Simulation summary

We ran PET-OMAD-S (machine-learned potential) on trigonal InGa$_{2}$N$_{3}$ (P3m1) and found that its formation energy is -0.34 eV per atom.